Q: What does r²SCAN with spin–orbit coupling give for orthorhombic BiInO3 (Pcca, No. 54)?
A: The Seebeck coefficient Sa of the undoped material at 900 K is -668 uV/K, the Seebeck coefficient Sb of the undoped material at 900 K is -730 uV/K and the undoped thermopower at 900 K with ∇T along c is -943 uV/K.

Q: What does HSE06 with spin–orbit coupling give for skippenite (Bi2Se2Te)?
A: The Seebeck coefficient α at 900 K without doping is -50 uV/K.